DFT results

r²SCAN+rVV10 with HSE06 band edges run on trigonal Rb₂PtC₂ (101̄0)/tetragonal ZrO₂ (100) stack finished: valence band lineup (Rb₂PtC₂ measured from ZrO₂) = 3.17 eV, conduction band lineup (Rb₂PtC₂ measured from ZrO₂) = -1.03 eV
r²SCAN+rVV10 with HSE06 band edges run on cubic ZnSe (100)/cubic Na₂Se (111) stack, fit 2 finished: valence band lineup (ZnSe measured from Na₂Se) = 0.796 eV, conduction band lineup (ZnSe measured from Na₂Se) = 0.190 eV
r²SCAN+rVV10 with HSE06 band edges run on P-3m1 CaO2H2(0001) on F-43m GaN(110) finished: valence band lineup (CaO₂H₂ measured from GaN) = -2.61 eV, conduction band lineup (CaO₂H₂ measured from GaN) = 0.532 eV
r²SCAN+rVV10 with HSE06 band edges run on hexagonal MoTe₂ (0001)/rhombohedral RbLuS₂ (101̄1) stack, fit 2 finished: valence band lineup (MoTe₂ measured from RbLuS₂) = 0.391 eV, conduction band lineup (MoTe₂ measured from RbLuS₂) = -1.63 eV
r²SCAN+rVV10 with HSE06 band edges run on P-3m1 Tm2O2S(0001) on R-3c AlF3(0001) (remark: 4f levels left out) finished: valence band lineup (Tm₂O₂S measured from AlF₃) = 7.23 eV, conduction band lineup (Tm₂O₂S measured from AlF₃) = 0.613 eV
r²SCAN+rVV10 with HSE06 band edges run on trigonal SrMg₂Sb₂ (101̄1)/orthorhombic AlTaO₄ (010) stack finished: valence band lineup (SrMg₂Sb₂ measured from AlTaO₄) = 3.70 eV, conduction band lineup (SrMg₂Sb₂ measured from AlTaO₄) = 0.00865 eV
r²SCAN+rVV10 with HSE06 band edges run on rhombohedral KLaTe₂ (101̄4)/tetragonal Cu₂ZnGeSe₄ (101) stack finished: valence band lineup (KLaTe₂ measured from Cu₂ZnGeSe₄) = -0.456 eV, conduction band lineup (KLaTe₂ measured from Cu₂ZnGeSe₄) = 0.707 eV
r²SCAN+rVV10 with HSE06 band edges run on F-43m BAs(110) on Fm-3m YN(100) finished: valence band lineup (BAs measured from YN) = -0.488 eV, conduction band lineup (BAs measured from YN) = 0.202 eV
r²SCAN+rVV10 with HSE06 band edges run on hexagonal WSe₂ (0001)/orthorhombic DyCl₃ (021) stack (remark: 4f levels left out) finished: valence band lineup (WSe₂ measured from DyCl₃) = 3.39 eV, conduction band lineup (WSe₂ measured from DyCl₃) = 0.0219 eV
r²SCAN+rVV10 with HSE06 band edges run on cubic RuSi (110)/orthorhombic BaTiO₃ (010) stack finished: valence band lineup (RuSi measured from BaTiO₃) = 3.15 eV, conduction band lineup (RuSi measured from BaTiO₃) = 0.334 eV
r²SCAN+rVV10 with HSE06 band edges run on orthorhombic Sr₂Ta₂O₇ (010)/tetragonal SnO₂ (110) stack, fit 2 finished: valence band lineup (Sr₂Ta₂O₇ measured from SnO₂) = 2.27 eV, conduction band lineup (Sr₂Ta₂O₇ measured from SnO₂) = 3.77 eV
r²SCAN+rVV10 with HSE06 band edges run on orthorhombic Si₂N₂O (110)/orthorhombic Ca₂Ga₂O₅ (010) stack finished: valence band lineup (Si₂N₂O measured from Ca₂Ga₂O₅) = 0.489 eV, conduction band lineup (Si₂N₂O measured from Ca₂Ga₂O₅) = 3.13 eV
r²SCAN+rVV10 with HSE06 band edges run on orthorhombic GeSe (100)/tetragonal La₂Pd₂O₅ (111) stack finished: valence band lineup (GeSe measured from La₂Pd₂O₅) = 1.34 eV, conduction band lineup (GeSe measured from La₂Pd₂O₅) = -0.186 eV
r²SCAN+rVV10 with HSE06 band edges run on rhombohedral NaRhO₂ (0001)/orthorhombic CaSO₄ (001) stack finished: valence band lineup (NaRhO₂ measured from CaSO₄) = 5.89 eV, conduction band lineup (NaRhO₂ measured from CaSO₄) = 0.916 eV
r²SCAN+rVV10 with HSE06 band edges run on F-43m VFeSb(110) on P-1 HfZrO4(101) [baddeleyite (-101)] finished: valence band lineup (VFeSb measured from HfZrO₄) = 3.33 eV, conduction band lineup (VFeSb measured from HfZrO₄) = -0.597 eV
r²SCAN+rVV10 with HSE06 band edges run on Fm-3m KCl(110) on Fm-3m CaF2(110) finished: valence band lineup (KCl measured from CaF₂) = 2.18 eV, conduction band lineup (KCl measured from CaF₂) = -0.720 eV
r²SCAN+rVV10 with HSE06 band edges run on rhombohedral BiAlO₃ (112̄0)/rhombohedral LaAlO₃ (101̄4) stack finished: valence band lineup (BiAlO₃ measured from LaAlO₃) = 0.267 eV, conduction band lineup (BiAlO₃ measured from LaAlO₃) = -1.30 eV
r²SCAN+rVV10 with HSE06 band edges run on P-3m1 MgO2H2(0001) on F-43m GaN(110), fit 3 finished: valence band lineup (MgO₂H₂ measured from GaN) = -2.05 eV, conduction band lineup (MgO₂H₂ measured from GaN) = 1.49 eV
r²SCAN+rVV10 with HSE06 band edges run on I-42d CuAlS2(101) on F-43m BAs(110) finished: valence band lineup (CuAlS₂ measured from BAs) = -1.03 eV, conduction band lineup (CuAlS₂ measured from BAs) = 0.352 eV
r²SCAN+rVV10 with HSE06 band edges run on cubic ZrO₂ (111)/tetragonal MgF₂ (100) stack finished: valence band lineup (ZrO₂ measured from MgF₂) = 3.13 eV, conduction band lineup (ZrO₂ measured from MgF₂) = -1.50 eV
r²SCAN+rVV10 with HSE06 band edges run on hexagonal Si₃N₄ (101̄0)/cubic Xe (111) stack finished: valence band lineup (Si₃N₄ measured from Xe) = -0.116 eV, conduction band lineup (Si₃N₄ measured from Xe) = -1.30 eV
r²SCAN+rVV10 with HSE06 band edges run on orthorhombic Ag₂SiO₃ (001)/cubic Si (110) stack finished: valence band lineup (Ag₂SiO₃ measured from Si) = -0.980 eV, conduction band lineup (Ag₂SiO₃ measured from Si) = -0.0764 eV
r²SCAN+rVV10 with HSE06 band edges run on hexagonal BN (0001)/cubic Si (111) stack, fit 2 finished: valence band lineup (BN measured from Si) = -1.91 eV, conduction band lineup (BN measured from Si) = 2.49 eV
r²SCAN+rVV10 with HSE06 band edges run on Fm-3m NaI(100) on I4/mmm Na4OI2(001) finished: valence band lineup (NaI measured from Na₄OI₂) = -0.726 eV, conduction band lineup (NaI measured from Na₄OI₂) = 0.0182 eV
r²SCAN+rVV10 with HSE06 band edges run on Pnma Bi2S3(100) on Cmce P(010) finished: valence band lineup (Bi₂S₃ measured from P) = -1.50 eV, conduction band lineup (Bi₂S₃ measured from P) = -0.266 eV
r²SCAN+rVV10 with HSE06 band edges run on Fm-3m CsF(100) on F-43m ZnTe(110), fit 2 finished: valence band lineup (CsF measured from ZnTe) = -1.50 eV, conduction band lineup (CsF measured from ZnTe) = 3.81 eV
r²SCAN+rVV10 with HSE06 band edges run on monoclinic Zn₂V₂O₇ (111)/tetragonal MgF₂ (100) stack finished: valence band lineup (Zn₂V₂O₇ measured from MgF₂) = 2.94 eV, conduction band lineup (Zn₂V₂O₇ measured from MgF₂) = -3.24 eV
r²SCAN+rVV10 with HSE06 band edges run on Cmc21 Ca3Ti2O7(100) on Cmc21 HfGeTe4(010) finished: valence band lineup (Ca₃Ti₂O₇ measured from HfGeTe₄) = -1.61 eV, conduction band lineup (Ca₃Ti₂O₇ measured from HfGeTe₄) = 1.77 eV
r²SCAN+rVV10 with HSE06 band edges run on cubic BaO (100)/trigonal CuScS₂ (112̄0) stack finished: valence band lineup (BaO measured from CuScS₂) = -1.31 eV, conduction band lineup (BaO measured from CuScS₂) = 0.0713 eV
r²SCAN+rVV10 with HSE06 band edges run on monoclinic Bi₂Se₃O₁₀ (110)/cubic Si (111) stack, fit 3 finished: valence band lineup (Bi₂Se₃O₁₀ measured from Si) = -2.63 eV, conduction band lineup (Bi₂Se₃O₁₀ measured from Si) = 0.946 eV
r²SCAN+rVV10 with HSE06 band edges run on P63/mmc MoTe2(0001) on C2/c LiTa3O8(11-1) finished: valence band lineup (MoTe₂ measured from LiTa₃O₈) = 3.51 eV, conduction band lineup (MoTe₂ measured from LiTa₃O₈) = -0.182 eV
r²SCAN+rVV10 with HSE06 band edges run on Fdd2 Sr3As4(110) on C2/m Ga2O3(100) finished: valence band lineup (Sr₃As₄ measured from Ga₂O₃) = 3.65 eV, conduction band lineup (Sr₃As₄ measured from Ga₂O₃) = 0.609 eV